Calculated properties

AlInNSb(112̄0) surface (P3m1), 3.9 Å slab by DFT (PBE) => ionization potential 4.91 eV
WSTe (P3̄m1), free-standing 2D crystal, 1-layer by DFT-LDA (remark: doubtful) => ionization potential 6.00 eV
Pb₂SeTe(112̄0) surface (R3̄m), 9.0 Å slab by TPSS => ionization potential 4.81 eV
AlGaO₃(0001) surface (R3̄), 8.9 Å slab by DFT (PBE) => ionization potential 6.55 eV
BiSbSe₃ (R3m), free-standing 2D crystal, 2-layer-thick film by DFT-LDA (remark: doubtful) => ionization potential 5.61 eV
Sn₂SSe(100) surface (Pmn2₁), 4.1 Å slab by RPBE => ionization potential 4.74 eV
w-boron nitride(112̄0) surface, 7.7 Å slab by DFT (PBEsol) => ionization potential 6.68 eV
WTe₂ (tungsten telluride) (R3m), free-standing 2D crystal, 1-layer by DFT-LDA => ionization potential 4.81 eV
HgCdSSe(112̄0) surface (R3m), 4.2 Å slab by DFT (PBEsol) => ionization potential 5.63 eV
B₄N₃P (R3̄m), free-standing 2D crystal, 3-layer-thick film by r2SCAN meta-GGA (remark: doubtful) => ionization potential 5.96 eV
GePbCSn (P3m1), (11-20) surface, 4.0 Å film by DFT (PBEsol) => ionization potential 4.49 eV
ZnGa₂S₄ (zinc gallium sulfide) (R3̄m), free-standing 2D crystal, 1-layer by DFT-LDA => ionization potential 5.28 eV
GaAl₂As₃(010) surface (Imm2), 12.2 Å slab by DFT (PBE) => ionization potential 5.16 eV
HfO2 (P42/nmc), (100) surface, 7.2 Å film by r2SCAN meta-GGA => ionization potential 6.15 eV
AlGaN₂(112̄0) surface (R3m), 9.4 Å slab by WC => ionization potential 5.76 eV
Al₂CS(112̄0) surface (R3m), 6.9 Å slab by DFT (PBE) => ionization potential 4.85 eV